DFT results

compound  symmetry  functional  result
Eu2AgTe4  P-4m2  r²SCAN+rVV10  electronic DOS at the Fermi energy 0.79 per eV per atom
monoclinic C<sub>16</sub>H<sub>16</sub>N<sub>2</sub>O<sub>4</sub>Se  C2/c, no. 15  r²SCAN+rVV10  average Bader charge of C 0.31 e; average Bader charge of H 0.15 e; average Bader charge of O -1.26 e; average Bader charge of N -1.35 e; average Bader charge of Se 0.22 e
hexagonal Mg<sub>2</sub>Pd<sub>6</sub>Te  P-62m, no. 189  r2SCAN meta-GGA  unscreened plasma energy of the conduction electrons 4.20 eV; minimum Drude plasma frequency over polarization directions 3.72 eV; −Re(ε)/Im(ε) at a wavelength of 633 nm 0.55; solar absorptance α<sub>s</sub> (opaque) 37 %; visible light transmission (VLT) through a 10 nm film 29 %; hyperbolic spectral bandwidth Δ(ħω) 0.00 eV
FrAuH2  R-3m  r²SCAN+rVV10  average Bader charge of Fr 0.83 e; average Bader charge of Au -0.23 e; average Bader charge of H -0.30 e
orthorhombic YInSn  Cmcm, no. 63  r2SCAN meta-GGA  compression modulus 61 GPa
orthorhombic Sc<sub>5</sub>MgIr<sub>6</sub>  Immm, no. 71  r2SCAN meta-GGA  atomic volume 16.2 Å^3/atom
trigonal TlPtIO<sub>6</sub>  P312, no. 149  r2SCAN meta-GGA  atomic volume 16.3 Å^3/atom
monoclinic Ba<sub>3</sub>In<sub>7</sub>Sn<sub>4</sub>  C2/m, no. 12  r2SCAN meta-GGA  average Bader volume per Ba atom 29.4 Å^3; average Bader volume per In atom 29.7 Å^3; average Bader volume per Sn atom 34.9 Å^3